tetragonal Sn1 Ti2 Zn1 (I4/mmm) | PBEsol | lowest zone-centre optic mode frequency (negative when imaginary): 153.0 1/cm
orthorhombic ordered Mg<sub>0.75</sub>Zn<sub>0.25</sub>Se<sub>0.125</sub>S<sub>0.625</sub>Te<sub>0.25</sub> (Fmm2) | SevenNet-0 (machine-learned potential) | E<sub>f</sub>: -1.11 eV atom⁻¹